DFT results

Be on C's site next to Ge on C's site in C [Fd-3m] (charge -1, spin 1/2, about C3v symmetry) was studied in HSE, where its net unpaired spin on all beryllium atoms combined equals 0.21 electrons, its net unpaired spin on all carbon atoms combined equals 0.52 electrons and its net unpaired spin on all germanium atoms combined equals 0.28 electrons.